Computed values

* Au3K7O2 [#139]: r2SCAN meta-GGA net magnetization 0.00 μB per atom
* Cd2O7Ru2 [#227]: r2SCAN meta-GGA bulk modulus 181 GPa
* Cr3N2 [#167]: r2SCAN meta-GGA formation enthalpy -0.46 eV/atom
* In2Pd5Pt5 [#12]: r2SCAN meta-GGA D_calc 15.30 g/cm3, ΔE vs. competing phases 21 meV per atom, E_coh 4.80 eV/atom, D(EF) 0.84 per eV per atom
* potassium tetrasilicate [#2]: r2SCAN meta-GGA G-modulus 19 GPa, Young's modulus 44 GPa [experiment: K2Si4O9 (amorphous): shear modulus = 19.35 GPa, Young's modulus = 48 GPa]
* CuZr [#11]: r2SCAN meta-GGA G-modulus 37 GPa, Young's modulus 101 GPa [experiment: CuZr (amorphous): shear modulus = 31.25 GPa (metallic glass), Young's modulus = 85 GPa (metallic glass)]
* ScTiN2 [R-3m], neutral N vacancy: r2SCAN with the RPA's correction RPA-corrected vacancy formation energy of the most electronegative element 3.74 eV
* ZnH2C4O4 [#15], thallium substitutional on zinc: the study of a defect in HSE06 (with r2SCAN's lattice and size correction) donor ionisation energy EC − ED calculated with HSE06 1.97 eV, EA − E_VBM of the defect (HSE06) 3.00 eV, HSE06 depth of the defect's deepest level from the nearer band edge 1.97 eV